DFT results

KLi₂TlCl₄ (potassium lithium thallium chloride) (#97); r2SCAN+rVV10; theoretical band-gap energy: 4.18 eV
Cs₂SiF₆ (#225); DD-r2SCANH with spin-orbit coupling; theoretical band-gap energy: 13.29 eV
NaLi(BH4)2 (P3m1); DFT-HSE06; theoretical band-gap energy: 7.72 eV
Sr₂OsO₅ (strontium osmium oxide) (#12); DFT-r2SCAN; theoretical band-gap energy: 0.07 eV
Li2Pd3O7 (C2/m); DD-r2SCANH with spin-orbit coupling; theoretical band-gap energy: 2.63 eV
KRuO₃ (potassium ruthenium oxide) (#148); DFT-HSE06; theoretical band-gap energy: 2.20 eV
HfMo₂O₈ (hafnium molybdenum oxide) (#164); DFT-r2SCAN; theoretical band-gap energy: 3.77 eV
LiLaTe₂ (lithium lanthanum telluride) (#166); DFT-HSE06; theoretical band-gap energy: 1.59 eV
SrSe₁₁O₂₃ (#7); DFT-HSE06; theoretical band-gap energy: 4.68 eV
CsMo₂FeAs₃ (cesium molybdenum iron arsenide) (#11); r2SCAN+rVV10; theoretical band-gap energy: 0.00 eV
K₃Pd(CN)₃ (#189); DFT-HSE06; theoretical band-gap energy: 2.88 eV
DySBr (#59); r2SCAN+rVV10 (remark: 4f levels left out); theoretical band-gap energy: 3.14 eV